DFT results

GaAuAg<sub>2</sub>F<sub>6</sub> (C2/m, no. 12) was studied in HSE06, where its computed maximum bandgap in the neighbourhood of the Fermi energy equals 2.838 eV and its computed energy gap between occupied and unoccupied states equals 2.838 eV.
Within HSE06, the TiZr<sub>2</sub>HfN<sub>4</sub> (110) surface (P4mm, no. 99) (11.2 Å film) is found to have a density of electronic states g(E) within roughly 0.2 eV on either side of the Fermi level of 0.315 states/eV per atom.
Within r2SCAN+rVV10, the CoSrSi (100) surface (P4/nmm, no. 129) (5.8 Å film) is found to have a density of electronic states g(E) within roughly 0.2 eV on either side of the Fermi level of 0.739 states/eV per atom.
Within AM05, a Bi substitutional on Te (6-fold site) in La<sub>2</sub>Te<sub>3</sub>MoO<sub>12</sub> (Pnma, no. 62) (1 in 12) is found to have a total magnetization of the cell of 1.002 Bohr magnetons and a largest local magnetic moment (spin contribution) of 0.239 Bohr magnetons.
Within LDA, the (001) surface of ZrNiSi2 (Cmcm) (5.7 Å film) is found to have a density of electronic states g(E) within roughly 0.2 eV on either side of the Fermi level of 0.660 states/eV per atom.
Within r2SCAN, a neutral V-on-La antisite in MgLa2VO6 (R-3) (30-atom cell) is found to have a total magnetization of the cell of 5 Bohr magnetons and a largest local magnetic moment (spin contribution) of 1.764 Bohr magnetons.
B20 nickel monosilicide (P2<sub>1</sub>3, no. 198) was studied in SCAN+rVV10, where its density of electronic states g(E) within roughly 0.4 eV on either side of the Fermi level equals 0.337 states/eV per atom.
Within r2SCAN, Cr substituting for Fe in FeAl (Pm-3m) (1 in 16) (remark: doubtful) is found to have a density of electronic states g(E) within roughly 0.4 eV on either side of the Fermi level of 0.524 states/eV per atom, a spin polarization near the Fermi level of -41.41 %, a total magnetization of the cell of 20.2 Bohr magnetons and a largest local magnetic moment (spin contribution) of 2.907 Bohr magnetons.
Within PBEsol, Pd<sub>6</sub>TiZr (P6<sub>3</sub>/mmc, no. 194) is found to have a transverse acoustic velocity v<sub>T</sub> in polycrystalline form of 2.940 km/s and a Θ<sub>D</sub> (elastic) of 395.9 K.
Within HSE06, a neutral O vacancy (site 1 of 2) in Pb2CoTeO6 (C2/m) (30-atom cell, from the pure elements) is found to have an energy of formation of 2.50 eV.
The (100) surface of FeCo3Pd3 (Imm2) (5.3 Å film) was studied in r2SCAN, where its total magnetic moment per atom equals 1.42 μ_B/atom.
Within OFR2, a neutral Pd monovacancy (next to 8 Pd, 2 W and 2 Zn) in ZnPd<sub>6</sub>W (P4/mmm, no. 123) (32-atom cell, from the pure elements) (remark: doubtful: it includes the strain energy of another functional's geometry) is found to have an energy of formation of 2.02 eV.
Within optPBE-vdW, a neutral Si vacancy (next to 3 Mo, 6 Si, 2 Ti and 1 Zr) in ZrTiMo2Si4 (Pmm2) (32-atom cell, from the pure elements) (remark: doubtful: it includes the strain energy of another functional's geometry) is found to have an energy of formation of 2.28 eV.
The (100) surface of HfRuPdGa (I-4m2) (6.3 Å film) was studied in HSEsol (remark: doubtful: it includes the strain energy of another functional's geometry), where its γ<sub>surf</sub> equals 2.33 J m⁻².
Within HSE06, the CuRhTi<sub>6</sub> (100) surface (I4/mmm, no. 139) (4.3 Å film) is found to have a computed energy band gap of 0.00 eV.
Within PBEsol, a neutral Al monovacancy (site 1 of 2) in Al<sub>3</sub>Sc<sub>4</sub>N<sub>7</sub> (C2/m, no. 12) (42-atom cell) (remark: doubtful) is found to have a total magnetization of the cell of 0.163 Bohr magnetons and a largest local magnetic moment (spin contribution) of 0.026 Bohr magnetons.
Within r2SCAN, a Ni substitutional on Cu (site 1 of 3) in AlGa<sub>3</sub>Cu<sub>4</sub>Sc<sub>2</sub> (P-4m2, no. 115) (1 in 16) is found to have a density of electronic states g(E) within roughly 0.4 eV on either side of the Fermi level of 0.492 states/eV per atom.
Within r2SCAN, La2SnGe2 (P4/mbm) is found to have a lattice parameter a of 7.679 Å and a c-axis length of 4.501 Å.
Neutral antisite Ge on the Si sublattice (3-fold site) in Si<sub>8</sub>C<sub>7</sub>Ge (F-43m, no. 216) (64-atom cell, from the pure elements) was studied in PBEsol, where its energy of formation equals 1.19 eV.
Within HSE06, the 4H-carborundum (10-10) surface (8.0 Å film, hydrogen-capped) is found to have a computed lowest direct bandgap of 3.815 eV. Experiment gives bulk SiC (3C, F-43m) a smallest direct gap of 6.0 eV (298 K).
Within HISS+SOC, the AgRaSF (100) surface (P4/nmm, no. 129) (4.3 Å film) is found to have an ionisation energy of 4.75 eV.
Within HSE06, PbHf<sub>3</sub> (Pm-3m, no. 221) is found to have a computed energy band gap of 0.00 eV.
Ir4P3N5 (P1) was studied in LDA, where its ΔH<sub>f</sub> equals -0.42 eV/atom.
Within SevenNet-0 (machine-learned potential), the LiNaO<sub>2</sub> (11-20) surface (P6<sub>3</sub>/mmc, no. 194) (6.6 Å film) is found to have a γ<sub>surf</sub> of 0.54 J m⁻².
Within r2SCAN, the Pt<sub>4</sub>Rh<sub>4</sub>W (001) surface (I4/mmm, no. 139) (3.9 Å film) is found to have an average distance from each atom to its closest neighbor of 2.553 Å, a geometric slab thickness excluding atomic radii of 2.353 Å and a shortest interatomic contact of 2.523 Å.
A P substitutional on As in AlAg<sub>2</sub>AsS<sub>4</sub> (P1, no. 1) (1 in 4) was studied in PBE0-1/3 (remark: doubtful: the cells may differ in a second way, such as a distortion that only some of them made, so their differences needn't come from the stated change), where its computed maximum bandgap in the neighbourhood of the Fermi energy equals 3.357 eV and its computed energy gap between occupied and unoccupied states equals 3.357 eV.
Within r2SCAN, the InTlF<sub>3</sub> (100) surface (I4/mmm, no. 139) (8.6 Å film) is found to have a computed lowest direct bandgap of 3.169 eV.
the lanthanum orthovanadate (100) surface (P4/nbm, no. 125) (5.7 Å film) was studied in r2SCAN+rVV10, where its γ<sub>surf</sub> equals 0.67 J m⁻².
Ge substituting for Si (next to 3 Fe) in Zr3FeSi3 (C2/m) (1 in 18) was studied in HSEsol, where its density of electronic states g(E) within roughly 0.4 eV on either side of the Fermi level equals 0.315 states/eV per atom.
the Rb<sub>2</sub>N<sub>3</sub>I (100) surface (P4/mbm, no. 127) (6.2 Å film) was studied in r2SCAN, where its EA equals 1.04 eV.
Neutral antisite Tl on the Pd sublattice in PdTlF<sub>3</sub> (Pm-3m, no. 221) (40-atom cell) was studied in WC, where its density of electronic states g(E) within roughly 0.4 eV on either side of the Fermi level equals 0.225 states/eV per atom.
A neutral Sr monovacancy (next to 4 Ga and 12 Zn) in Ga<sub>3</sub>Zn<sub>8</sub>Sr<sub>3</sub> (P-1, no. 2) (28-atom cell, from the pure elements) was studied in optB88-vdW (remark: doubtful: it includes the strain energy of another functional's geometry), where its energy of formation equals 2.09 eV.